The (110) surface of ScZrP2 in P4/mmm (slab thickness = 7.9 Å) was studied in r²SCAN, where its density of states within about 0.2 eV of the Fermi level equals 0.258 states/eV per atom.
Within GGA-PBEsol, a Pt-for-Ru substitution (Pt_Ru) in RuSn2 in I4/mcm (substitution level 1/8) is found to have a density of states within about 0.4 eV of the Fermi level of 0.588 states/eV per atom.
The (100) surface of BaPdGeSi2 in I4mm (slab thickness = 8.8 Å) was studied in r²SCAN, where its work function equals 3.61 eV.
In4Ga4Se7Te in P1 was studied in HSE06+D3(BJ), where its calculated widest gap near the Fermi level equals 1.207 eV and its calculated gap between filled and empty levels equals 1.207 eV.
Within HSE06, a neutral Hf-on-Ca antisite (Hf_Ca) (site 1 of 2) in Ca2HfZrSb4 in P2/m (32 atoms/cell) is found to have a density of states within about 0.4 eV of the Fermi level of 0.240 states/eV per atom.
Within WC, the (11-20) surface of MgB in R-3m (6.2 Å film) (remark: doubtful) is found to have a density of states within about 0.2 eV of the Fermi level of 0.340 states/eV per atom.
A Pd-for-Rh substitution (Pd_Rh) in RhPtCu6 in P4/mmm (substitution level 1/4) was studied in r²SCAN, where its lattice constant a equals 3.671 Å, its lattice constant c equals 7.331 Å, its mean distance from the doped site to its 12 nearest neighbours equals 2.596 Å and its change in volume per atom equals 0.276 %.
Within r²SCAN, a neutral vacant O site (Va_O) (site 3 of 7) in Rb2Ti6O13 in C2/m (42 atoms/cell) is found to have a net spin moment of the cell of 2 μB and a largest spin moment on one atom of 0.363 μB.
Within PBEsol+D3(BJ)-ATM, a neutral Ir-on-Na antisite (Ir_Na) in NaRaIrH6 in F-43m (vs. pure elements, 36 atoms/cell) is found to have a formation energy of 7.33 eV.
Ca3SeC3 in P-6m2 was studied in WC, where its electron effective mass equals 1.16 electron masses.
A Hf-for-Ca substitution (Hf_Ca) in CaY2Al9 in R-3m (substitution level 1/4) was studied in BEEF-vdW, where its density of states within about 0.4 eV of the Fermi level equals 0.478 states/eV per atom.
Mn2ZnGa in Fm-3m was studied in r²SCAN, where its formation energy equals -0.16 eV per atom.
Within rev-vdW-DF2, BaCuSi2P3 in P2_1/m is found to have a calculated widest gap near the Fermi level of 0.581 eV and a calculated gap between filled and empty levels of 0.581 eV.
Within PET-OMat-S (machine-learned potential), SnAs in I4mm is found to have a formation energy of -0.05 eV per atom.
Within GGA-PBEsol, the (100) surface of VAlO3 in P2_1/m (slab thickness = 19.6 Å) (remark: not the ground state) is found to have a magnetic moment of 0.40 μB per atom.
The (11-20) surface of YSc2S3 in P-3m1 (slab thickness = 3.7 Å) was studied in HSE12s (remark: doubtful: it includes the strain energy of another functional's geometry), where its surface energy equals 1.08 J/m².
BaSrMgS2Br2 in Cmcm was studied in r²SCAN, where its energy of mixing from Ba2MgS2Br2 and Sr2MgS2Br2 in the I4/mmm structure equals 4.138 meV/atom.
Within mBEEF, a (001) film of VFe2Pt2 (about 8 Å thick ({110} on the underlying tetragonal axes)) (remark: doubtful) is found to have a magnetic moment of 0.86 μB per atom.
A Mo-for-Nb substitution (Mo_Nb) in NbS in P-3m1 (substitution level 1/18) was studied in TM (remark: doubtful: it includes the strain energy of another functional's geometry), where its substitution energy equals 1.30 eV.
A 2D form of Ge3S2I2 in C2/m (1L nanosheet) was studied in r2SCAN+rVV10, where its formation energy equals -0.30 eV per atom.
Within PBEsol+D3(BJ), the (010) surface of Sr2PbSnO6 in P2_1/c (slab thickness = 11.8 Å) is found to have an ionization energy of 6.04 eV.
Within HSE06, Ti4VAl2C3 in R3m is found to have a density of states within about 0.4 eV of the Fermi level of 0.297 states/eV per atom.
Within BLYP, the (11-20) surface of IrCo4Ni3 in P3m1 (slab thickness = 5.1 Å) is found to have a magnetic moment of 1.12 μB per atom.
A neutral vacant Pt site (Va_Pt) (13-fold site) in Ba3Pt7B2 in C2/m (vs. pure elements, 36 atoms/cell) was studied in r2SCAN+SOC (remark: doubtful: it includes the strain energy of another functional's geometry), where its formation energy equals 1.83 eV.
Within r²SCAN, Ag2SnGeTe4 in Fmm2 is found to have a density of states within about 0.4 eV of the Fermi level of 0.150 states/eV per atom.
Within GGA-PBEsol, a neutral Mg-on-Ag antisite (Mg_Ag) (site 4 of 5) in Ba2MgAg7 in P-4m2 (vs. pure elements, 30 atoms/cell) is found to have a formation energy of -0.08 eV.
Within HSE06, SrGeF6 in R-3 is found to have a calculated widest gap near the Fermi level of 8.785 eV and a calculated gap between filled and empty levels of 8.785 eV.
Hf2Ni2AlAs in I-42d was studied in HSE06, where its elastic constant C44 equals 87.10 GPa, its Poisson's ratio (Hill average) equals 0.253, its longitudinal speed of sound in a polycrystal equals 5.223 km/s, its transverse speed of sound in a polycrystal equals 3.005 km/s and its elastic Debye temperature equals 388.9 K.
Within MACE-MPA-0 (machine-learned potential), the (100) surface of Ba5Mg in C2/m (slab thickness = 20.5 Å) is found to have a surface energy of 0.22 J/m².
The (100) surface of Au3InSbBi in P2_1/m (slab thickness = 14.8 Å) was studied in GGA-PBEsol, where its mean distance to the nearest neighbour equals 2.775 Å, its distance between the film's outermost nuclei equals 13.05 Å and its shortest distance between two atoms equals 2.680 Å.
The (001) surface of monoclinic GeO2 (slab thickness = 7.0 Å) was studied in r²SCAN, where its electron affinity equals 5.15 eV.
Within r²SCAN, Y6LiCu11Sn3Ge9 in P2 is found to have a density of states within about 0.4 eV of the Fermi level of 0.305 states/eV per atom.